Simulation summary

Calculations on Hf0.5Zr0.5O2 in space group Pca2₁ (No. 29) ((011) growth plane, +2% biaxial strain, disorder represented by a single quasi-random Hf16Zr16O64 supercell) with r2SCAN+rVV10 yield an effective CN of Hf of 6.6, a mean bond length of hafnium atoms of 2.142 angstrom, an effective CN of Zr of 6.6, a mean bond length of zirconium atoms of 2.154 angstrom, an effective CN of O of 3.4 and a mean bond length of oxygen atoms of 2.148 angstrom. With r2SCAN+rVV10, we obtain for the non-polar Pbcn phase of HfO2 (on a (001) polar-phase template at -2% epitaxial strain, each phase in its own minimum-energy orientation) an effective CN of Hf of 5.8, a mean bond length of hafnium atoms of 2.076 angstrom, an effective CN of O of 2.9 and a mean bond length of oxygen atoms of 2.076 angstrom. With r2SCAN+rVV10, we obtain for monoclinic P21/c HfO2 with 3.12% anion-site N doping and 1.56% of O sites vacant for charge compensation (lattice-matched to the (111) plane of the polar phase at -2% biaxial strain, in its own lowest-energy orientation, Hf32O61N2 supercell) (remark: the monoclinic phase is strongly distorted) an effective CN of Hf of 6.4, a mean bond length of hafnium atoms of 2.111 angstrom, an effective CN of N of 3.6, a mean bond length of nitrogen atoms of 2.121 angstrom, an effective CN of O of 3.3 and a mean bond length of oxygen atoms of 2.113 angstrom. With r2SCAN+rVV10, we obtain for Mg-Hf co-doped wurtzite Al0.67Sc0.33N with 2.08% Mg and 2.08% Hf on the cation sites (relaxed lattice parameters and positions (zero stress), one Al30Sc16HfMgN48 SQS, no configurational averaging) an effective CN of Hf of 4.2, a mean bond length of hafnium atoms of 2.071 angstrom, an effective CN of N of 3.8 and a mean bond length of nitrogen atoms of 1.952 angstrom. With r2SCAN+rVV10, we obtain for monoclinic (P21/c) Hf0.75Zr0.25O2 with uncompensated vacancies on 6.25% of the O sites (stress-free, one quasi-random Hf24Zr8O60 cell) an effective CN of Hf of 6.6, a mean bond length of hafnium atoms of 2.126 angstrom, an effective CN of Zr of 5.5, a mean bond length of zirconium atoms of 2.128 angstrom, an effective CN of O of 3.4 and a mean bond length of oxygen atoms of 2.127 angstrom. With r2SCAN+rVV10, we obtain for Ca-Hf co-doped wurtzite Al0.67Sc0.33N with 2.08% Ca and 2.08% Hf on the cation sites (relaxed lattice parameters and positions (zero stress), one Al30Sc16HfCaN48 SQS, no configurational averaging) an effective CN of Hf of 4.2, a mean bond length of hafnium atoms of 2.073 angstrom, an effective CN of N of 3.7 and a mean bond length of nitrogen atoms of 1.954 angstrom. With r2SCAN+rVV10, we obtain for antipolar orthorhombic (Pbca) HfO2 with uncompensated vacancies on 1.56% of the O sites (clamped to the polar phase's (111) plane at +2% biaxial strain, in its own lowest orientation, Hf32O63 cell) an effective CN of Hf of 6.7, a mean bond length of hafnium atoms of 2.147 angstrom, an effective CN of O of 3.4 and a mean bond length of oxygen atoms of 2.146 angstrom. With r2SCAN+rVV10, we obtain for perovskite-type SrHfO3 with 2 Ga on the Hf sublattice and 1 vacancy on the O sublattice per 8 formula units (lowest arrangement found, stress-free, space group Amm2) (remark: not checked against measurements) an effective coordination number (ECN) of hafnium of 6, a maximum Hf displacement from the ideal position of 0.03 angstrom, an avg. bond distance for Ga of 1.934 angstrom, a shortest Ga bond length of 1.858 angstrom, an effective coordination number (ECN) of gallium of 4.9 and a maximum Ga displacement from the ideal position of 0.17 angstrom. With r2SCAN+rVV10, we obtain for monoclinic (P21/c) Hf0.5Zr0.5O2 with S on 6.25% of the anion sites (relaxed lattice parameters and positions (zero stress), one Hf16Zr16O60S4 SQS, no configurational averaging) an effective CN of Hf of 6.6, a mean bond length of hafnium atoms of 2.146 angstrom, an effective CN of Zr of 6.4, a mean bond length of zirconium atoms of 2.157 angstrom, an effective CN of O of 3.4 and a mean bond length of oxygen atoms of 2.145 angstrom. With r2SCAN+rVV10, we obtain for anatase TiO2 with 5 Hf for Ti in 8 formula units (one quasi-random cell, stress-free, space group P2) (remark: not checked against measurements) an effective coordination number (ECN) of hafnium of 5.9, a maximum Hf displacement from the ideal position of 0.06 angstrom and a maximum O displacement from the ideal position of 0.14 angstrom. With r2SCAN+rVV10, we obtain for SrHfO3 in the perovskite structure with 1 vacant Hf site and 2 vacant O sites for every 8 formula units (energetically preferred among sampled configurations, mechanically free, P1 structure) (remark: not checked against measurements) an effective coordination number (ECN) of hafnium of 5.6, a maximum Hf displacement from the ideal position of 0.19 angstrom and a maximum O displacement from the ideal position of 0.56 angstrom. Calculations on a (111) superlattice composed of the perovskites SrTiO3 and SrHfO3 (P21/c phase, 1/1 cation-layer periodicity, no external stress) with r2SCAN+rVV10 (remark: not checked against measurements) yield an effective coordination number (ECN) of hafnium of 6, a maximum Hf displacement from the ideal position of 0.00 angstrom, an avg. bond distance for Ti of 1.961 angstrom, a shortest Ti bond length of 1.960 angstrom, an effective coordination number (ECN) of titanium of 6 and a maximum Ti displacement from the ideal position of 0.00 angstrom. With r2SCAN+rVV10, we obtain for the tetragonal P42/nmc phase of Hf0.5Zr0.5O2 with 4.69% of the O sublattice left vacant without charge compensation (relaxed lattice parameters and positions (zero stress), one Hf16Zr16O61 SQS, no configurational averaging) an effective CN of Hf of 6.5, a mean bond length of hafnium atoms of 2.134 angstrom, an effective CN of Zr of 6.3, a mean bond length of zirconium atoms of 2.161 angstrom, an effective CN of O of 3.4 and a mean bond length of oxygen atoms of 2.147 angstrom. Calculations on monoclinic (P21/c) Hf0.5Zr0.5O2 with S on 3.12% of the anion sites (stress-free, one quasi-random Hf16Zr16O62S2 cell) with r2SCAN+rVV10 yield an effective CN of Hf of 6.7, a mean bond length of hafnium atoms of 2.136 angstrom, an effective CN of Zr of 6.6, a mean bond length of zirconium atoms of 2.152 angstrom, an effective CN of O of 3.4 and a mean bond length of oxygen atoms of 2.140 angstrom. With r2SCAN+rVV10, we obtain for Mg/Hf co-doped zinc-blende Al0.67Sc0.33N (8.33% Mg and 8.33% Hf, as fractions of cation sites) (relaxed lattice parameters and positions (zero stress), one Al24Sc16Hf4Mg4N48 SQS, no configurational averaging) an effective CN of Hf of 4.0, a mean bond length of hafnium atoms of 2.039 angstrom, an effective CN of N of 3.8 and a mean bond length of nitrogen atoms of 1.980 angstrom. With r2SCAN+rVV10, we obtain for monoclinic (P21/c) HfO2 with uncompensated vacancies on 3.12% of the O sites (clamped to the polar phase's (001) plane at -2% biaxial strain, in its own lowest orientation, Hf32O62 cell) an effective CN of Hf of 6.5, a mean bond length of hafnium atoms of 2.106 angstrom, an effective CN of O of 3.4 and a mean bond length of oxygen atoms of 2.106 angstrom.